{"compound": "B2 RuSi", "method": "DFT (r2SCAN)", "remark": "doubtful", "electronic DOS in a window of about ±0.4 eV centered on the Fermi energy [states/eV per atom]": 0.133}